First-principles data

| Compound | System | Theory | Remark | Free-surface segregation energy, ΔE_seg^FS, relative to substitutional solute in bulk Mo, with the solute where cleavage leaves it (negative = segregation favored) [eV] |
|---|---|---|---|---|
| Fe segregated at the Σ5 (210)[001] symmetric tilt grain boundary in bcc Mo | one solute atom per 0.89 nm² | DFT-r2SCAN | not checked against measurements | -0.94 |